| Compound | Symmetry | Case | Functional | Remark | Substitution energy [eV] |
|---|---|---|---|---|---|
| tetragonal AgSc₃Mg₄ | P4/mmm | Cd-for-Sc substitution (14-fold site), 1/12 substitution | HSE06 | - | -0.10 |
| monoclinic ReMo₂S₅Te | Cm | Sb-for-Te substitution, 1/4 substitution | PET-OMat-S (machine-learned potential) | doubtful: it includes the strain energy of another functional's geometry | -0.03 |
| monoclinic Al₃Ga₃ScN₇ | Cm | Cd-for-Al substitution (site 2 of 3), 1/9 substitution | MACE-MPA-0+D3(BJ) (machine-learned potential) | - | 4.66 |
| monoclinic IrTaSi | P2₁/m | Bi-for-Si substitution (next to 5 Ir and 4 Ta), 1/12 substitution | PET-MAD-S 1.6 (machine-learned potential) | - | 4.84 |
| trigonal SnRuU | P31m | In-for-Sn substitution, 1/9 substitution | MACE-MPA-0 (machine-learned potential) | - | 0.57 |
| hexagonal AlNbZrC | P6₃mc | Ge-for-Al substitution, 1/8 substitution | r2SCAN+SOC | - | -0.25 |
| monoclinic ordered Hg₀.₆Zn₀.₄Te | Cm | Se-for-Te substitution (site 4 of 5), 1/15 substitution | LDA | doubtful: it includes the strain energy of another functional's geometry | -0.09 |
| rhombohedral Al₂Ti₃ | R3̄m | Hf-for-Ti substitution (next to 7 Al and 7 Ti), 1/21 substitution | r²SCAN | - | 0.28 |